DFT results

AgNi$_{5}$ in P4/mmm, tetragonal by LDA (VWN) => theoretical band gap 0.00 eV